| Crystal | Symmetry | System | Functional | Result |
|---|---|---|---|---|
| Ca2La2NiO6(O2) | P21/c | - | r2SCAN | electronic part of the relative permittivity at the r²SCAN level 5.02 |
| KTi5O4Te2 | P4/mmm | - | PBEsol | magnetization M 0.0 μ_B/atom |
| NbSb3O8 | P-1 | - | r2SCAN | cell volume per atom 14 A^3/atom |
| ScHf6TiN10 | Cm | helium in an interstitial position (He_i) | r2SCAN | E_b of one added He atom -2.57 eV; lattice volume expansion due to a single helium interstitial 6.2 Å3; M_tot(host cell + one He atom) − M_tot(host cell) 0.00 Bohr magnetons |
| ZrFeSn | F-43m | - | r2SCAN | ρ 7.15 g/cm3; decomposition energy ΔE_d (compound minus competing phases) 183 meV atom⁻¹; cohesion energy 4.73 eV/atom; Fermi-level density of states 0.29 per eV per atom |
| Ba3Pb6Te2Se7 | P-31m | - | r2SCAN+rVV10 | magnetization M 0.0 μ_B/atom |
| SrCa3Mn8O16 | Pm | - | r2SCAN+U | magnetization M 0.0 μ_B/atom |
| BaThSbS | R3m | (10-14) surface | r2SCAN+rVV10 | surface energy per unit area 0.7 J/m2 |
| BaAg23CdNi7F48 | P-1 | - | r2SCAN+U | ΔE_f -1.7 eV/atom |
| Tl2Pb2Te3 | R-3m | - | r2SCAN | shear elastic modulus 17 GPa; Young modulus 42 GPa |
| Cu6Al19Se32 | P-4 | (110) surface | r2SCAN | surface energy per unit area 0.6 J/m2 |
| MoO3·H2O | P-1 | - | GW (G0W0@r2SCAN) | calculated VBM–CBM gap 5.7 eV |